GaHf5 (#65), (010) facet, film 19.6 angstroms in thickness
functional: SCAN+rVV10
E_vac − EF: 4.3 eV

BiPd4La2Sb3 (#115), copper at the palladium position (CuPd) (site 2 of 3), 1 out of 16
functional: DFT-HSE06
remark: doubtful: it includes the strain energy of another functional's geometry
energy of substitution: 1.0 eV

Co2PdNi2 (I4/mmm)
functional: PBEsol+DMFT
largest lasting magnetic moment of any d shell in the paramagnetic regime: 1.402 Bohr magnetons
largest unscreened (instantaneous) d-shell local moment: 1.800 Bohr magnetons
quasiparticle mass enhancement: 3.308

Nb4VC5 (C2/m)
functional: MACE-MPA-0 (machine-learned potential)
formation energy from the elements: -0.5 eV/atom

L12 trinickel silicide
functional: OFR2
DOS within ~0.4 eV of EF: 0.619 states/eV per atom

Zn2Ba2O2SeTe (#156), iodine at the selenium position (ISe), 1 out of 4
functional: HLE16
maximum atom-resolved spin moment: 0.070 Bohr magnetons

Sn5PbTe6 (#12)
functional: PET-OMat-S (machine-learned potential)
remark: without LO-TO splitting
top zone-centre optical mode: 113 cm⁻¹

Li4H16AsP3C4O12 (#1)
functional: r²SCAN+rVV10
mixing energy relative to LiH4PCO3 and LiH4AsCO3 in the P21/c structure: 0.465 meV/atom

V6HfP4 (#187)
functional: BLYP
DOS within ~0.4 eV of EF: 0.865 states/eV per atom

CuScSrSeTe2 (#63)
functional: TM
theoretical Eg (direct): 0.739 eV

Al2Ga4P3As3 (#115)
functional: DFT-PBEsol
elastic tensor component C13: 56.33 GPa
elastic tensor component C33: 120.1 GPa
elastic tensor component C44: 58.17 GPa
Poisson's ratio (Voigt–Reuss–Hill average): 0.253
calculated Vickers hardness (empirical relation): 6.928 GPa

SnGeSi12 (#160), neutral silicon-site vacancy (VSi) (site 8 of 12), relative to the pure elements, supercell of 56 atoms
functional: MS-PBEl
remark: doubtful: it includes the strain energy of another functional's geometry
formation energy: 3.4 eV